Computed values

Within PET-MAD-S 1.6+D3(BJ) (machine-learned potential), Cu2HgSiTe4 in Pmn21 is found to have a formation enthalpy of -0.12 eV per atom.
K2Pb2Ge2O7 in P-3 was studied in PBEsol, where its formation enthalpy equals -1.63 eV per atom.
Within PBEsol, InNiO3 in Pnma (remark: doubtful) is found to have a formation enthalpy of -1.19 eV per atom.
Within PBEsol, Nb6WRh in I4/mmm is found to have a formation enthalpy of -0.13 eV per atom.
Within r²SCAN+D3(BJ), Cu2VS4 in P-42m is found to have a formation enthalpy of -0.63 eV per atom.
Within LAK, ordered PbSe0.5Te0.5 in I41/amd is found to have a formation enthalpy of -0.59 eV per atom.
Within r²SCAN, Sc3Al5Ir4Co2Ni2 in Pm is found to have a formation enthalpy of -0.84 eV per atom.
In the lab, CoSe2 (Pa-3) shows a formation enthalpy of -92.5 kJ/mol (298.15 K, from cell measurements at 343 to 431 K, electrochemical cell). Within HSE06, CoSe2 in P-3m1 (remark: doubtful: it includes the strain energy of another functional's geometry) is found to have a formation enthalpy of -0.26 eV per atom.